According to GGA-PBEsol, the band of the Ge-H stretch of GeH bonded to Ge and two Si (one mode per cell) at the reacting site after the step NH3(g) → NH2* + H* (at the two atoms of one dimer (bare Ge and bare Ge)) on Si(001)-(2×1) surface terminated with hydrogen except at the reaction site (2.4 nm² per periodic cell) (remark: not checked against measurements; the product may have lower forms) has an IR intensity per cell from the dynamic dipole normal to the surface of 18 km/mol.
At the GGA-PBEsol level, the band of the O-H stretch of OH bonded to Si (2 modes per cell) at the reacting site before the step O-H* + SiMe3(NMe2) → O-SiMe2(NMe2)* + CH4 on a-SiO₂ with 4.1 surface OH sites per nm² (1.5 nm² per periodic cell) (remark: not checked against measurements; one small patch, and a learned potential made the glass; rough, from few k-points) shows an infrared band strength per cell, summed over the two in-plane axes of 160 km/mol.